Simulation summary

a learned potential, quasi-harmonic to first order, on a structure that the potential relaxed and DFT didn't gives Zr5Os3H (P63/mcm) a mean linear thermal expansion at 300 K by a learned potential of 8.6 10⁻⁶/K, a mean linear thermal expansion from 300 to 1000 K by a learned potential of 9.3 10⁻⁶/K, a mean Grüneisen parameter at 300 K by a learned potential of 2.03, a thermal pressure coefficient at 300 K by a learned potential of 4.45 MPa/K, a thermal expansion along a at 300 K by a learned potential of 9.7 10⁻⁶/K and a thermal expansion along b at 300 K by a learned potential of 9.7 10⁻⁶/K.
a learned potential, quasi-harmonic to first order, on a structure that the potential relaxed and DFT didn't gives Zr4NbZn3 (Im-3m) a mean linear thermal expansion at 300 K by a learned potential of 9.2 10⁻⁶/K, a mean linear thermal expansion from 300 to 1000 K by a learned potential of 9.5 10⁻⁶/K, a mean Grüneisen parameter at 300 K by a learned potential of 1.46, a thermal pressure coefficient at 300 K by a learned potential of 3.07 MPa/K, a thermal expansion along a at 300 K by a learned potential of 9.2 10⁻⁶/K and a thermal expansion along b at 300 K by a learned potential of 9.2 10⁻⁶/K.
a learned potential, quasi-harmonic to first order, on a structure that the potential relaxed and DFT didn't predicts that CaAgSn (Pnma) has a mean linear thermal expansion at 300 K by a learned potential of 16.0 10⁻⁶/K, a mean Grüneisen parameter at 300 K by a learned potential of 1.61, a thermal pressure coefficient at 300 K by a learned potential of 2.69 MPa/K, a thermal expansion along a at 300 K by a learned potential of 19.1 10⁻⁶/K, a thermal expansion along b at 300 K by a learned potential of 13.4 10⁻⁶/K and a thermal expansion along c at 300 K by a learned potential of 15.7 10⁻⁶/K.
a learned potential, quasi-harmonic to first order, on a structure that the potential relaxed and DFT didn't gives LuCuBC (P4/nmm) a mean linear thermal expansion at 300 K by a learned potential of 10.1 10⁻⁶/K, a mean linear thermal expansion from 300 to 1000 K by a learned potential of 11.3 10⁻⁶/K, a mean Grüneisen parameter at 300 K by a learned potential of 1.63, a thermal pressure coefficient at 300 K by a learned potential of 4.45 MPa/K, a thermal expansion along a at 300 K by a learned potential of 10.7 10⁻⁶/K and a thermal expansion along b at 300 K by a learned potential of 10.7 10⁻⁶/K.
a learned potential, quasi-harmonic to first order, on a structure that the potential relaxed and DFT didn't predicts that TiP2S7 (Fdd2) has a mean linear thermal expansion at 300 K by a learned potential of 16.8 10⁻⁶/K, a mean Grüneisen parameter at 300 K by a learned potential of 0.42, a thermal pressure coefficient at 300 K by a learned potential of 0.59 MPa/K, a thermal expansion along a at 300 K by a learned potential of 30.1 10⁻⁶/K, a thermal expansion along b at 300 K by a learned potential of 1.5 10⁻⁶/K and a thermal expansion along c at 300 K by a learned potential of 18.9 10⁻⁶/K.
a learned potential, quasi-harmonic to first order, on a structure that the potential relaxed and DFT didn't predicts that ReIrSi2 (P21) has a mean linear thermal expansion at 300 K by a learned potential of 4.6 10⁻⁶/K, a mean linear thermal expansion from 300 to 1000 K by a learned potential of 5.0 10⁻⁶/K, a mean Grüneisen parameter at 300 K by a learned potential of 1.12 and a thermal pressure coefficient at 300 K by a learned potential of 2.99 MPa/K.
a learned potential, quasi-harmonic to first order, on a structure that the potential relaxed and DFT didn't predicts that Lu3Pd3Bi2As (P-62m) has a mean linear thermal expansion at 300 K by a learned potential of 17.4 10⁻⁶/K, a mean Grüneisen parameter at 300 K by a learned potential of 2.67, a thermal pressure coefficient at 300 K by a learned potential of 5.18 MPa/K, a thermal expansion along a at 300 K by a learned potential of 16.4 10⁻⁶/K, a thermal expansion along b at 300 K by a learned potential of 16.4 10⁻⁶/K and a thermal expansion along c at 300 K by a learned potential of 19.4 10⁻⁶/K.
a learned potential, quasi-harmonic to first order, on a structure that the potential relaxed and DFT didn't predicts that BaZn2Ge2O7 (Cmcm) has a mean linear thermal expansion at 300 K by a learned potential of 1.1 10⁻⁶/K, a mean linear thermal expansion from 300 to 1000 K by a learned potential of 2.3 10⁻⁶/K, a mean Grüneisen parameter at 300 K by a learned potential of 0.14, a thermal pressure coefficient at 300 K by a learned potential of 0.30 MPa/K, a thermal expansion along a at 300 K by a learned potential of 6.2 10⁻⁶/K and a thermal expansion along b at 300 K by a learned potential of -15.7 10⁻⁶/K.
a learned potential, quasi-harmonic to first order, on a structure that the potential relaxed and DFT didn't gives CaCu4P2 (P42/mnm) a mean linear thermal expansion at 300 K by a learned potential of 16.2 10⁻⁶/K, a mean Grüneisen parameter at 300 K by a learned potential of 1.96, a thermal pressure coefficient at 300 K by a learned potential of 5.22 MPa/K, a thermal expansion along a at 300 K by a learned potential of 14.6 10⁻⁶/K, a thermal expansion along b at 300 K by a learned potential of 14.6 10⁻⁶/K and a thermal expansion along c at 300 K by a learned potential of 19.3 10⁻⁶/K.
a learned potential, quasi-harmonic to first order, on a structure that the potential relaxed and DFT didn't predicts that ZrGe (Cmcm) has a mean linear thermal expansion at 300 K by a learned potential of 8.1 10⁻⁶/K, a mean linear thermal expansion from 300 to 1000 K by a learned potential of 8.5 10⁻⁶/K, a mean Grüneisen parameter at 300 K by a learned potential of 1.48, a thermal pressure coefficient at 300 K by a learned potential of 2.94 MPa/K, a thermal expansion along a at 300 K by a learned potential of 5.6 10⁻⁶/K and a thermal expansion along b at 300 K by a learned potential of 8.2 10⁻⁶/K.
a learned potential, quasi-harmonic to first order, on a structure that the potential relaxed and DFT didn't predicts that LiZr2S4 (Fd-3m) has a mean linear thermal expansion at 300 K by a learned potential of 7.7 10⁻⁶/K, a mean linear thermal expansion from 300 to 1000 K by a learned potential of 8.9 10⁻⁶/K, a mean Grüneisen parameter at 300 K by a learned potential of 0.84, a thermal pressure coefficient at 300 K by a learned potential of 1.48 MPa/K, a thermal expansion along a at 300 K by a learned potential of 7.7 10⁻⁶/K and a thermal expansion along b at 300 K by a learned potential of 7.7 10⁻⁶/K.
a learned potential, quasi-harmonic to first order, on a structure that the potential relaxed and DFT didn't gives La2Pd3Ge4 (Cmcm) a mean linear thermal expansion at 300 K by a learned potential of 12.9 10⁻⁶/K, a mean Grüneisen parameter at 300 K by a learned potential of 2.06, a thermal pressure coefficient at 300 K by a learned potential of 4.15 MPa/K, a thermal expansion along a at 300 K by a learned potential of 19.8 10⁻⁶/K, a thermal expansion along b at 300 K by a learned potential of -1.3 10⁻⁶/K and a thermal expansion along c at 300 K by a learned potential of 20.3 10⁻⁶/K.